Computed values

1. LuGa3 (Pm-3m), (110) top surface, current along [001], single crystal with fully diffuse surfaces: r2SCAN + a Boltzmann size-effect model (remark: not checked against measurements; its bulk resistivity comes from a calculation that missed its lab check) electrical resistivity at T = 295 K for a square cross-section interconnect line with 5 nm width 31.7 μΩ cm, electrical resistivity at T = 295 K for a square cross-section interconnect line with 10 nm width 22.1 μΩ cm, electrical resistivity at T = 295 K for a square cross-section interconnect line with 20 nm width 17.1 μΩ cm
2. Au3Cd (#221), (001) top surface, current in that plane and perpendicular to [100], single crystal with fully diffuse surfaces: r2SCAN + a Boltzmann size-effect model (remark: not checked against measurements; its bulk resistivity comes from a calculation that missed its lab check) electrical resistivity at T = 295 K for a square cross-section interconnect line with 5 nm width 24.5 μΩ cm, electrical resistivity at T = 295 K for a square cross-section interconnect line with 10 nm width 15.1 μΩ cm, electrical resistivity at T = 295 K for a square cross-section interconnect line with 20 nm width 10.4 μΩ cm
3. B19 AuCd (Pmma), (101) top surface, current along [010], single crystal with fully diffuse surfaces: r2SCAN + a Boltzmann size-effect model (remark: not checked against measurements; its bulk resistivity comes from a calculation that missed its lab check) electrical resistivity at T = 295 K for a square cross-section interconnect line with 5 nm width 26.7 μΩ cm, electrical resistivity at T = 295 K for a square cross-section interconnect line with 10 nm width 17.6 μΩ cm, electrical resistivity at T = 295 K for a square cross-section interconnect line with 20 nm width 12.9 μΩ cm
4. rock-salt zirconium monophosphide, averaged over orientations, single crystal with fully diffuse surfaces: PBEsol + a Boltzmann size-effect model (remark: not checked against measurements; its bulk resistivity comes from a calculation that missed its lab check) electrical resistivity at T = 295 K for a square cross-section interconnect line with 5 nm width 41.8 μΩ cm, electrical resistivity at T = 295 K for a square cross-section interconnect line with 10 nm width 31.8 μΩ cm, electrical resistivity at T = 295 K for a square cross-section interconnect line with 20 nm width 27.1 μΩ cm, electrical resistivity at T = 295 K for a square cross-section interconnect line with 50 nm width 24.5 μΩ cm
5. C15 ZrMo2 (#227), (001) top surface, current along [110], single crystal with fully diffuse surfaces: r2SCAN + a Boltzmann size-effect model (remark: not checked against measurements; its bulk resistivity comes from a calculation that missed its lab check) electrical resistivity at T = 295 K for a square cross-section interconnect line with 5 nm width 33.1 μΩ cm, electrical resistivity at T = 295 K for a square cross-section interconnect line with 10 nm width 23.3 μΩ cm, electrical resistivity at T = 295 K for a square cross-section interconnect line with 20 nm width 18.1 μΩ cm
6. MnP-type rhodium silicide, (110) top surface, current in that plane and perpendicular to [1-10], single crystal with fully diffuse surfaces: r2SCAN + a Boltzmann size-effect model (remark: not checked against measurements; its bulk resistivity comes from a calculation that missed its lab check) electrical resistivity at T = 295 K for a square cross-section interconnect line with 5 nm width 120 μΩ cm, electrical resistivity at T = 295 K for a square cross-section interconnect line with 10 nm width 93.9 μΩ cm, electrical resistivity at T = 295 K for a square cross-section interconnect line with 20 nm width 80.9 μΩ cm
7. LiIrAl2 (#225), (110) top surface, current in that plane and perpendicular to [1-10], single crystal with fully diffuse surfaces: r2SCAN + a Boltzmann size-effect model (remark: not checked against measurements; its bulk resistivity comes from a calculation that missed its lab check) electrical resistivity at T = 295 K for a square cross-section interconnect line with 5 nm width 29.3 μΩ cm, electrical resistivity at T = 295 K for a square cross-section interconnect line with 10 nm width 19.5 μΩ cm, electrical resistivity at T = 295 K for a square cross-section interconnect line with 20 nm width 14.5 μΩ cm
8. Ca2MgPd2 (#71), (101) top surface, current along [11-1], single crystal with fully diffuse surfaces: r2SCAN + a Boltzmann size-effect model (remark: not checked against measurements; its bulk resistivity comes from a calculation that missed its lab check) electrical resistivity at T = 295 K for a square cross-section interconnect line with 5 nm width 42.4 μΩ cm, electrical resistivity at T = 295 K for a square cross-section interconnect line with 10 nm width 25.1 μΩ cm, electrical resistivity at T = 295 K for a square cross-section interconnect line with 20 nm width 16.3 μΩ cm
9. CsCl-type RuGa, (111) top surface, current in that plane and perpendicular to [10-1], single crystal with fully diffuse surfaces: r2SCAN + a Boltzmann size-effect model (remark: not checked against measurements; its bulk resistivity comes from a calculation that missed its lab check) electrical resistivity at T = 295 K for a square cross-section interconnect line with 5 nm width 22.2 μΩ cm, electrical resistivity at T = 295 K for a square cross-section interconnect line with 10 nm width 16.0 μΩ cm, electrical resistivity at T = 295 K for a square cross-section interconnect line with 20 nm width 13.0 μΩ cm
10. Sc3MgRu2 (#123), averaged over orientations, single crystal with fully diffuse surfaces: r2SCAN+SOC + a Boltzmann size-effect model (remark: not checked against measurements; its bulk resistivity comes from a calculation that missed its lab check) electrical resistivity at T = 295 K for a square cross-section interconnect line with 5 nm width 39.1 μΩ cm, electrical resistivity at T = 295 K for a square cross-section interconnect line with 10 nm width 25.5 μΩ cm, electrical resistivity at T = 295 K for a square cross-section interconnect line with 20 nm width 18.6 μΩ cm, electrical resistivity at T = 295 K for a square cross-section interconnect line with 50 nm width 14.6 μΩ cm
11. YNi4Si (#65), averaged over orientations, single crystal with fully diffuse surfaces, with the a axis shorter than b: PBEsol + a Boltzmann size-effect model (remark: not checked against measurements; its bulk resistivity comes from a calculation that missed its lab check) electrical resistivity at T = 295 K for a square cross-section interconnect line with 5 nm width 37.5 μΩ cm, electrical resistivity at T = 295 K for a square cross-section interconnect line with 10 nm width 26.0 μΩ cm, electrical resistivity at T = 295 K for a square cross-section interconnect line with 20 nm width 20.2 μΩ cm, electrical resistivity at T = 295 K for a square cross-section interconnect line with 50 nm width 16.9 μΩ cm
12. hexagonal palladium silicide, averaged over orientations, single crystal with fully diffuse surfaces: r2SCAN+SOC + a Boltzmann size-effect model (remark: not checked against measurements; its bulk resistivity comes from a calculation that missed its lab check; the phonons aren't converged) electrical resistivity at T = 295 K for a square cross-section interconnect line with 5 nm width 61.8 μΩ cm, electrical resistivity at T = 295 K for a square cross-section interconnect line with 10 nm width 42.0 μΩ cm, electrical resistivity at T = 295 K for a square cross-section interconnect line with 20 nm width 32.2 μΩ cm, electrical resistivity at T = 295 K for a square cross-section interconnect line with 50 nm width 26.5 μΩ cm
13. Ti3B4 (#71), (010) top surface, current along [100], single crystal with fully diffuse surfaces: r2SCAN + a Boltzmann size-effect model (remark: not checked against measurements; its bulk resistivity comes from a calculation that missed its lab check) electrical resistivity at T = 295 K for a square cross-section interconnect line with 5 nm width 19.5 μΩ cm, electrical resistivity at T = 295 K for a square cross-section interconnect line with 10 nm width 14.0 μΩ cm, electrical resistivity at T = 295 K for a square cross-section interconnect line with 20 nm width 11.0 μΩ cm
14. hafnium lead carbide (#194), averaged over orientations, single crystal with fully diffuse surfaces: PBEsol + a Boltzmann size-effect model (remark: not checked against measurements; its bulk resistivity comes from a calculation that missed its lab check) electrical resistivity at T = 295 K for a square cross-section interconnect line with 5 nm width 62.5 μΩ cm, electrical resistivity at T = 295 K for a square cross-section interconnect line with 10 nm width 42.0 μΩ cm, electrical resistivity at T = 295 K for a square cross-section interconnect line with 20 nm width 31.7 μΩ cm, electrical resistivity at T = 295 K for a square cross-section interconnect line with 50 nm width 25.8 μΩ cm
15. LiRhIn2 (#225), averaged over orientations, single crystal with fully diffuse surfaces: PBEsol + a Boltzmann size-effect model (remark: not checked against measurements; its bulk resistivity comes from a calculation that missed its lab check) electrical resistivity at T = 295 K for a square cross-section interconnect line with 5 nm width 26.3 μΩ cm, electrical resistivity at T = 295 K for a square cross-section interconnect line with 10 nm width 17.2 μΩ cm, electrical resistivity at T = 295 K for a square cross-section interconnect line with 20 nm width 12.5 μΩ cm, electrical resistivity at T = 295 K for a square cross-section interconnect line with 50 nm width 9.86 μΩ cm
16. CaCo2Si2 (#139), (101) top surface, current along [010], single crystal with fully diffuse surfaces: r2SCAN + a Boltzmann size-effect model (remark: not checked against measurements; its bulk resistivity comes from a calculation that missed its lab check) electrical resistivity at T = 295 K for a square cross-section interconnect line with 5 nm width 59.4 μΩ cm, electrical resistivity at T = 295 K for a square cross-section interconnect line with 10 nm width 36.3 μΩ cm, electrical resistivity at T = 295 K for a square cross-section interconnect line with 20 nm width 24.7 μΩ cm
17. hexagonal tantalum diboride, (0001) top surface, current in that plane and perpendicular to [11-20], single crystal with fully diffuse surfaces: r2SCAN + a Boltzmann size-effect model (remark: not checked against measurements; its bulk resistivity comes from a calculation that missed its lab check) electrical resistivity at T = 295 K for a square cross-section interconnect line with 5 nm width 24.1 μΩ cm, electrical resistivity at T = 295 K for a square cross-section interconnect line with 10 nm width 17.7 μΩ cm, electrical resistivity at T = 295 K for a square cross-section interconnect line with 20 nm width 14.5 μΩ cm
18. LuRh3B2 (#191), (0001) top surface, current in that plane and perpendicular to [11-20], single crystal with fully diffuse surfaces: r2SCAN + a Boltzmann size-effect model (remark: not checked against measurements; its bulk resistivity comes from a calculation that missed its lab check) electrical resistivity at T = 295 K for a square cross-section interconnect line with 5 nm width 173 μΩ cm, electrical resistivity at T = 295 K for a square cross-section interconnect line with 10 nm width 131 μΩ cm, electrical resistivity at T = 295 K for a square cross-section interconnect line with 20 nm width 109 μΩ cm
19. Al3Ir (#194), averaged over orientations, single crystal with fully diffuse surfaces: r2SCAN+SOC + a Boltzmann size-effect model (remark: not checked against measurements; its bulk resistivity comes from a calculation that missed its lab check; the lattice has imaginary phonons at 295 K in one or more functionals) electrical resistivity at T = 295 K for a square cross-section interconnect line with 5 nm width 111 μΩ cm, electrical resistivity at T = 295 K for a square cross-section interconnect line with 10 nm width 72.9 μΩ cm, electrical resistivity at T = 295 K for a square cross-section interconnect line with 20 nm width 52.2 μΩ cm, electrical resistivity at T = 295 K for a square cross-section interconnect line with 50 nm width 38.9 μΩ cm
20. CaF2-type platinum dialuminide, (001) top surface, current in that plane and perpendicular to [110], single crystal with fully diffuse surfaces: r2SCAN + a Boltzmann size-effect model (remark: not checked against measurements; its bulk resistivity comes from a calculation that missed its lab check) electrical resistivity at T = 295 K for a square cross-section interconnect line with 5 nm width 23.7 μΩ cm, electrical resistivity at T = 295 K for a square cross-section interconnect line with 10 nm width 15.0 μΩ cm, electrical resistivity at T = 295 K for a square cross-section interconnect line with 20 nm width 10.7 μΩ cm
21. D022 niobium trialuminide (#139), (001) top surface, current in that plane and perpendicular to [100], single crystal with fully diffuse surfaces, D022 structure: r2SCAN + a Boltzmann size-effect model (remark: not checked against measurements; its bulk resistivity comes from a calculation that missed its lab check) electrical resistivity at T = 295 K for a square cross-section interconnect line with 5 nm width 175 μΩ cm, electrical resistivity at T = 295 K for a square cross-section interconnect line with 10 nm width 103 μΩ cm, electrical resistivity at T = 295 K for a square cross-section interconnect line with 20 nm width 65.5 μΩ cm
22. HfMo2 (#227), (111) top surface, current in that plane and perpendicular to [10-1], single crystal with fully diffuse surfaces: r2SCAN + a Boltzmann size-effect model (remark: not checked against measurements; its bulk resistivity comes from a calculation that missed its lab check) electrical resistivity at T = 295 K for a square cross-section interconnect line with 5 nm width 36.1 μΩ cm, electrical resistivity at T = 295 K for a square cross-section interconnect line with 10 nm width 23.8 μΩ cm, electrical resistivity at T = 295 K for a square cross-section interconnect line with 20 nm width 17.6 μΩ cm
23. CrB-type yttrium monosilicide (#63), (100) top surface, current along [001], single crystal with fully diffuse surfaces: r2SCAN + a Boltzmann size-effect model (remark: not checked against measurements; its bulk resistivity comes from a calculation that missed its lab check) electrical resistivity at T = 295 K for a square cross-section interconnect line with 5 nm width 20.3 μΩ cm, electrical resistivity at T = 295 K for a square cross-section interconnect line with 10 nm width 16.0 μΩ cm, electrical resistivity at T = 295 K for a square cross-section interconnect line with 20 nm width 13.8 μΩ cm
24. Cr3Si-type Mo3Al, (001) top surface, current along [100], single crystal with fully diffuse surfaces: r2SCAN + a Boltzmann size-effect model (remark: not checked against measurements; its bulk resistivity comes from a calculation that missed its lab check) electrical resistivity at T = 295 K for a square cross-section interconnect line with 5 nm width 60.9 μΩ cm, electrical resistivity at T = 295 K for a square cross-section interconnect line with 10 nm width 40.1 μΩ cm, electrical resistivity at T = 295 K for a square cross-section interconnect line with 20 nm width 30.0 μΩ cm